First-principles data

Hf3Si2 (space group P4/mbm), dilute Ga dopant by r²SCAN → heat of solution of Ga on Hf's site 0.69 eV, heat of solution of Ga on Hf's site at saturation 1.21 eV, change of volume by one atom of Ga on Hf's site -5.3 Å³, binding energy of Ga on Hf's site with a vacancy 0.99 eV